tetragonal NbNi2Zn3 (P4/mmm), Pt_{Ni} defect, 1 out of 8; PBEsol; D(E) averaged from about 0.4 eV below to about 0.4 eV above EF: 0.522 states/eV per atom
tetragonal Hf3Te2 (I4/mmm), Sn_{Hf} defect (10-fold site), 1 out of 15; rVV10; D(E) averaged from about 0.4 eV below to about 0.4 eV above EF: 0.582 states/eV per atom
4H(b)-tantalum(IV) selenide; vdW-DF3-opt1; D(E) averaged from about 0.4 eV below to about 0.4 eV above EF: 0.549 states/eV per atom
orthorhombic Al6Fe (Cmcm), Sn_{Fe} defect, 16.7% Sn substitution; HSE06; D(E) averaged from about 0.4 eV below to about 0.4 eV above EF: 0.324 states/eV per atom
tetragonal Al3Ru2 (I4/mmm); PBEsol; D(E) averaged from about 0.4 eV below to about 0.4 eV above EF: 0.353 states/eV per atom
monoclinic Au3BaGe (C2/m), Ag_{Au} defect (4-fold site), 1 out of 18; r²SCAN+rVV10; D(E) averaged from about 0.4 eV below to about 0.4 eV above EF: 0.357 states/eV per atom
orthorhombic ScSeTe (Cmcm), P_{Te} defect, 25% P substitution; LDA; D(E) averaged from about 0.4 eV below to about 0.4 eV above EF: 0.243 states/eV per atom
orthorhombic iron pernitride (FeN2) (Pnnm); HSEsol; D(E) averaged from about 0.4 eV below to about 0.4 eV above EF: 0.168 states/eV per atom
hexagonal PtSiTi (P63mc), neutral v_{Si} defect, 36-atom supercell; r²SCAN+SOC; D(E) averaged from about 0.4 eV below to about 0.4 eV above EF: 0.431 states/eV per atom
orthorhombic CaLa3Te4 (Cmmm); r²SCAN+D4+SOC; D(E) averaged from about 0.4 eV below to about 0.4 eV above EF: 0.602 states/eV per atom
monoclinic SSe5Sn2Ta (Cm), neutral Li_{i} defect, 27-atom supercell; HSE06+D3(BJ); D(E) averaged from about 0.4 eV below to about 0.4 eV above EF: 0.216 states/eV per atom
Nb4AlB (P4/mcc); PBEsol; D(E) averaged from about 0.4 eV below to about 0.4 eV above EF: 0.575 states/eV per atom
2H-niobium(IV) selenide; rev-vdW-DF2; D(E) averaged from about 0.4 eV below to about 0.4 eV above EF: 0.737 states/eV per atom
monoclinic Ba5LaO6 (C2/m), neutral v_{O} defect (site 1 of 2), 36-atom supercell; PBEsol; D(E) averaged from about 0.4 eV below to about 0.4 eV above EF: 0.284 states/eV per atom
triclinic AuHTe (P-1); LDA; D(E) averaged from about 0.4 eV below to about 0.4 eV above EF: 0.143 states/eV per atom
trigonal Pt3Se8Sn (P-3m1), As_{Se} defect (site 1 of 4), 1 out of 32; vdW-DF2; D(E) averaged from about 0.4 eV below to about 0.4 eV above EF: 0.184 states/eV per atom